Computed values

quartz-type germanium dioxide, Al–Y complex (Al_Ge–Y_Ge), charge-state-specific ground-state geometry by DD-r2SCAN (remark: the pair may not be bound; not checked against measurements) -> relaxation volume ΔV_rel of the -2 charge state, Fermi energy at the valence band edge 18.3 Å3, V_rel (q = -2, EF = CBM) 3.1 Å3, sensitivity of the defect formation energy to biaxial tensile strain in the (001) plane, charge state -2, electron chemical potential at the VBM -75 meV/%, rate of change of the formation energy with uniaxial-stress tensile strain along [100], q = -2, Fermi energy at the valence band edge, lowest value over orientations -46 meV/%, strain coefficient of the formation energy (tension positive) for uniaxial loading along [100] with free lateral relaxation, most positive over orientations, charge -2, Fermi level at EV 8 meV/%